Calculated properties

CoNi2PtW2 (space group No. 99) by hybrid DFT (HSE06) (remark: doubtful) -> formation enthalpy 0.06 eV per atom